Calculated properties

Task: estimate the rev-vdW-DF2//r2SCAN+rVV10 result for MoCl5 adsorbed on a full inhibitor layer of ethanol (bound by EtOH + OH* → C2H5O* + H2O; 3.4 per nm²) on a-SiO<sub>2</sub> slab with 4.1 surface OH per nm² (simulation cell cross-section 1.45 nm²) (remark: not checked against measurements; one patch of a glass that a learned potential made; the slab has a lower form).
Answer: molecular ΔE<sub>ads</sub> (negative for binding) -0.55 eV

Q: What does optB88-vdW//r2SCAN+rVV10 give for bis(diethylamino)silane adsorbed on pristine Ru(0001) (simulation cell cross-section 1.57 nm²) (remark: not checked against measurements)?
A: The molecular ΔE<sub>ads</sub> (negative for binding) is -1.36 eV.